Simulation summary

ZrF4 (space group C2/c) by r2SCAN => bulk over shear modulus 1.73, longitudinal sound speed 7.42 km/s, transverse sound speed 4.24 km/s, mean sound speed 4.71 km/s, Debye temperature 608 K, minimum lattice thermal conductivity 1.7 W/(m K)
ordered Cu2Ga0.5Al0.5 (space group C2/m) by r2SCAN (remark: metallic, and in good metals electrons carry most of the heat) => bulk over shear modulus 3.28, longitudinal sound speed 5.09 km/s, transverse sound speed 2.37 km/s, mean sound speed 2.67 km/s, Debye temperature 343 K, minimum lattice thermal conductivity 1.0 W/(m K)
In2AlF9 (space group P321) by r2SCAN => bulk over shear modulus 1.55, longitudinal sound speed 5.44 km/s, transverse sound speed 3.21 km/s, mean sound speed 3.55 km/s, Debye temperature 426 K, minimum lattice thermal conductivity 1.1 W/(m K)
ZnSe2O5 (space group C2/c) by r2SCAN => bulk over shear modulus 1.98, longitudinal sound speed 4.29 km/s, transverse sound speed 2.36 km/s, mean sound speed 2.63 km/s, Debye temperature 330 K, minimum lattice thermal conductivity 0.89 W/(m K)
Rb2CrO4 (space group Pnma) by r2SCAN => bulk over shear modulus 1.99, longitudinal sound speed 3.57 km/s, transverse sound speed 1.96 km/s, mean sound speed 2.18 km/s, Debye temperature 246 K, minimum lattice thermal conductivity 0.60 W/(m K)
NbRh3 (space group P63/mmc) by r2SCAN (remark: metallic, and in good metals electrons carry most of the heat) => bulk over shear modulus 1.97, longitudinal sound speed 6.31 km/s, transverse sound speed 3.47 km/s, mean sound speed 3.87 km/s, Debye temperature 473 K, minimum lattice thermal conductivity 1.2 W/(m K)
SmFeC2 (space group Amm2) by r2SCAN (remark: metallic, and in good metals electrons carry most of the heat) => bulk over shear modulus 1.59, longitudinal sound speed 6.10 km/s, transverse sound speed 3.56 km/s, mean sound speed 3.95 km/s, Debye temperature 499 K, minimum lattice thermal conductivity 1.3 W/(m K)
Y2MoO6 (space group P42/mnm) by r2SCAN => bulk over shear modulus 2.47, longitudinal sound speed 7.23 km/s, transverse sound speed 3.71 km/s, mean sound speed 4.15 km/s, Debye temperature 519 K, minimum lattice thermal conductivity 1.4 W/(m K)
Y6PdSe3S2 (space group C2/m) by r2SCAN (remark: metallic, and in good metals electrons carry most of the heat) => bulk over shear modulus 1.88, longitudinal sound speed 4.95 km/s, transverse sound speed 2.76 km/s, mean sound speed 3.08 km/s, Debye temperature 321 K, minimum lattice thermal conductivity 0.72 W/(m K)
K2NiPd2O6 (space group C2/m) by r2SCAN+U => bulk over shear modulus 2.00, longitudinal sound speed 5.63 km/s, transverse sound speed 3.09 km/s, mean sound speed 3.44 km/s, Debye temperature 431 K, minimum lattice thermal conductivity 1.2 W/(m K)
chalcopyrite CuAlSe2 (space group I-42d) by r2SCAN => bulk over shear modulus 2.28, longitudinal sound speed 4.89 km/s, transverse sound speed 2.57 km/s, mean sound speed 2.87 km/s, Debye temperature 307 K, minimum lattice thermal conductivity 0.72 W/(m K)
YPdAgIn (space group F-43m) by r2SCAN (remark: metallic, and in good metals electrons carry most of the heat) => bulk over shear modulus 4.04, longitudinal sound speed 3.89 km/s, transverse sound speed 1.68 km/s, mean sound speed 1.90 km/s, Debye temperature 208 K, minimum lattice thermal conductivity 0.55 W/(m K)
Mn5B2P (space group I4/mcm) by r2SCAN (remark: metallic, and in good metals electrons carry most of the heat) => bulk over shear modulus 1.35, longitudinal sound speed 7.31 km/s, transverse sound speed 4.46 km/s, mean sound speed 4.92 km/s, Debye temperature 682 K, minimum lattice thermal conductivity 2.0 W/(m K)
C6H12Cl2MnN4O2 (space group P21/c) by r2SCAN+rVV10 => bulk over shear modulus 3.07, longitudinal sound speed 3.72 km/s, transverse sound speed 1.77 km/s, mean sound speed 2.00 km/s, Debye temperature 271 K, minimum lattice thermal conductivity 0.84 W/(m K)
Sc3SbO7 (space group Cmcm) by r2SCAN => bulk over shear modulus 1.81, longitudinal sound speed 8.20 km/s, transverse sound speed 4.62 km/s, mean sound speed 5.14 km/s, Debye temperature 679 K, minimum lattice thermal conductivity 1.9 W/(m K)
CaCN2 (space group R-3m) by r2SCAN => bulk over shear modulus 3.95, longitudinal sound speed 6.63 km/s, transverse sound speed 2.88 km/s, mean sound speed 3.26 km/s, Debye temperature 398 K, minimum lattice thermal conductivity 1.2 W/(m K)